{"compound": "InHg₂AgS₄(010) surface", "space_group": "No. 8", "system": "film 6.2 angstroms in thickness", "method": "HSEsol", "IP [eV]": 6.15}
{"compound": "CuMoTi₆", "space_group": "No. 139", "method": "MACE-MPA-0 (machine-learned potential)", "V/N [Å3/atom]": 15.9}